Calculated properties

## Ruddlesden-Popper Sr5Ti4O13 with 2 La for Sr and 2 Al for Ti in 2 formula units, lowest arrangement found, stress-free, space group P-1, the ideal Ruddlesden-Popper cell's axes a ≤ b
DFT (LDA) results
remark: the same calculation in PBEsol on the r2SCAN+rVV10 structure missed its lab check
optical dielectric constant along the a axis: 5.39
b-axis optical permittivity: 5.39
cc component of the high-frequency dielectric tensor ε∞: 5.21

## rutile TiO2 supercell (16 formula units) with 1 Y and 1 V substituting for Ti atoms, lowest-energy config. found, stress = 0, SG P1, ideal rutile axes, a ≤ b
PBEsol on r2SCAN+rVV10 geometries results
remark: this method missed its lab check; the rutile cell can't hold a distortion that may lower it
optical dielectric constant along the a axis: 6.99
b-axis optical permittivity: 6.99
cc component of the high-frequency dielectric tensor ε∞: 8.25

## periodic (111) heterostructure of alternating CaTiO3 and CaHfO3 perovskite layers, 2:2 layering, zero stress, Pc, pc axes labelled a ≤ b ≤ c
DFT (LDA) results
remark: the same calculation in PBEsol on the r2SCAN+rVV10 structure missed its lab check
optical dielectric constant along the a axis: 5.26
b-axis optical permittivity: 5.30
cc component of the high-frequency dielectric tensor ε∞: 5.30

## a (110) superlattice of perovskite BaTiO3 and BaSnO3, 2 and 2 cation planes in turn, stress-free, space group Pma2, pseudocubic axes a ≤ b
PBEsol on r2SCAN+rVV10 geometries results
remark: this method missed its lab check
optical dielectric constant along the a axis: 5.37
b-axis optical permittivity: 5.37
cc component of the high-frequency dielectric tensor ε∞: 5.05

## a (001) superlattice of perovskite BaTiO3 and BaZrO3, 3 and 1 cation planes in turn, stress-free, space group Pmc21, pseudocubic axes a ≤ b
DFT-PBEsol results
remark: the same calculation in PBEsol on the r2SCAN+rVV10 structure missed its lab check
optical dielectric constant along the a axis: 5.37
b-axis optical permittivity: 5.37
cc component of the high-frequency dielectric tensor ε∞: 5.77

## V-substituted anatase TiO2 with 4 of the Ti atoms replaced and 1 removed in every 16 formula units, lowest-energy config. found, stress σ = 0, s.g. C2, ideal anatase axes a ≤ b
PBEsol on r2SCAN+rVV10 geometries results
remark: this method missed its lab check
optical dielectric constant along the a axis: 6.84
b-axis optical permittivity: 6.84
cc component of the high-frequency dielectric tensor ε∞: 6.26

## perovskite SrZrO3 with 1 La for Sr and 1 N for O in 8 formula units, lowest arrangement found, stress-free, space group Pm, pseudocubic axes a ≤ b ≤ c
DFT-PBEsol results
remark: the same calculation in PBEsol on the r2SCAN+rVV10 structure missed its lab check
optical dielectric constant along the a axis: 4.87
b-axis optical permittivity: 4.85
cc component of the high-frequency dielectric tensor ε∞: 4.97